When LaYPtZn (space group Amm2) is calculated with r²SCAN+SOC, the calculated band gap is 0.0 eV. When PbHg3SeTe3 (space group R3m) is calculated with HSE06, the calculated smallest direct gap is 0.258 eV. We ran PBEsol on TaPd2 (space group Immm) (biaxially strained by -0.75% in the (100) plane) (remark: without LO-TO splitting) and found that its highest Γ-point phonon frequency is 215 1/cm. We ran SCAN on Ta4WRu3 (space group I4/mmm) and found that its N(E) within ~0.2 eV of E_F is 0.739 states/eV per atom. When In2Ga2Te5Se (space group Cm) is calculated with rVV10, the incompressibility is 28 GPa. We ran PBEsol on VFe3Se4 (space group P-43m) and found that its incompressibility is 31 GPa. When Cs2RhF5 (space group P4/mmm) is calculated with PBEsol, the C44 is 11.46 GPa, the ν_VRH is 0.274, the longitudinal wave speed c_L in a polycrystal is 3.059 km/s, the aggregate shear-wave velocity V_S is 1.707 km/s and the elastic Debye temperature θ_D is 203.9 K. We ran PBEsol on Zr5TiN6 (space group P-3m1) (remark: without LO-TO splitting) and found that its highest Γ-point phonon frequency is 542 1/cm. When Zr4BiAs3Se4 (space group Cm) is calculated with PET-OMAD-S (machine-learned potential), the formation energy per atom is -1.0 eV per atom. We ran r2SCAN on LaIrCuZn (space group R3m) and found that its N(E) within ~0.2 eV of E_F is 0.484 states/eV per atom, its mean magnitude of the group velocity on the Fermi surface is 4.415 10⁵ m/s, its arithmetic mean of the Voigt and Reuss shear moduli is 31.04 GPa, its polycrystalline Young's modulus (Hill) is 83.62 GPa, its C11 is 150.1 GPa and its C12 is 72.11 GPa. When YZrF6 (space group Fm-3m) (+0.5% uniaxial strain along [110]) is calculated with PBEsol, the cell volume per atom is 19 Å^3/atom. We ran PET-OMat-S (machine-learned potential) on MnOsAl (space group P4/nmm) (under uniaxial strain of -2% in the [100] direction) (remark: without LO-TO splitting) and found that its highest Γ-point phonon frequency is 360 1/cm. When In2GaBAs4 (space group Pmm2) is calculated with r2SCAN, the lowest optical phonon frequency at Γ (imaginary shown as negative) is 57.34 1/cm, the average κ_L at 300 K is 12.99 W m⁻¹ K⁻¹ and the orientation-averaged phonon thermal conductivity at 300 K for isotopically pure material is 13.08 W m⁻¹ K⁻¹. When chalcopyrite AgGaTe2 (under uniaxial strain of -0.75% in the [110] direction) is calculated with AM05, the calculated band gap is 0.3 eV. In experiments on unstrained AgGaTe2 (chalcopyrite, I-42d), the band gap is 1.32 eV (298 K, direct). We ran PBEsol+SOC on NiAu2In (space group P4/mmm) and found that its N(E) within ~0.2 eV of E_F is 0.557 states/eV per atom. When Hf3Ti3Mo2Ga4 (space group C2/m) is calculated with SevenNet-0 (machine-learned potential), the incompressibility is 136 GPa. When Hg3S2Te (space group I-4m2) is calculated with PBEsol (remark: without LO-TO splitting), the highest Γ-point phonon frequency is 247 1/cm. When Ge3Si5 (space group R3m) (under uniaxial strain of +1.6% in the [0001] direction) is calculated with LDA, the calculated band gap is 0.3 eV. When In3Al2P5 (space group I-4m2) (+2% biaxial strain in the (001) plane, other dimensions held) is calculated with r2SCAN (remark: without LO-TO splitting), the highest Γ-point phonon frequency is 411 1/cm. When Cd4MgTe5 (space group Imm2) is calculated with GW (G0W0 from r²SCAN), the calculated band gap is 2.0 eV. We ran PET-MAD-S 1.6+D3(BJ) (machine-learned potential) on Al3P2Sb (space group I-4m2) (under uniaxial strain of +2% in the [001] direction) and found that its cell volume per atom is 23 Å^3/atom. When MgHfPtZn (space group F-43m) (+0.75% biaxial strain in the (001) plane) is calculated with HSE06, the cell volume per atom is 17 Å^3/atom. We ran PBEsol on VCrIr3Fe3 (space group P-6m2) (remark: doubtful) and found that its formation energy per atom is -0.2 eV per atom. When LiRhNiIn (space group F-43m) is calculated with r2SCAN (remark: without LO-TO splitting), the highest Γ-point phonon frequency is 389 1/cm. When NbWS3Se (space group P3m1) is calculated with HSE06+D3(BJ), the cell volume per atom is 18 Å^3/atom. We ran WC on rock-salt TiN (space group Fm-3m) (biaxially strained by +1.2% in the (111) plane) and found that its N(E) within ~0.2 eV of E_F is 0.427 states/eV per atom and its mean magnitude of the group velocity on the Fermi surface is 6.930 10⁵ m/s. We ran MS1 on Pt5Zn (space group P4/mmm) and found that its formation energy per atom is -0.2 eV per atom. We ran PBEsol on LiSr2AgP2 (space group P-6m2) (remark: doubtful) and found that its average ε_∞ is 11.24 and its static refractive index n(0) averaged over directions is 3.352. We ran r²SCAN+rVV10 on BaPdO3 (space group P6_3/mmc) and found that its formation energy per atom is -1.7 eV per atom. When Li2MgZnH6 (space group R3) is calculated with PBEsol (remark: doubtful: the cell and its end members may not have kept one structure), the E_mix (ref. LiMgH3 and LiZnH3, both R3c) is 11.42 meV atom⁻¹. When Be2SeS (space group Cmmm) is calculated with B1WC, the calculated band gap is 3.9 eV. When Mg2Si2PSb2As (space group C2) is calculated with r2SCAN (remark: doubtful), the static relative permittivity is 12.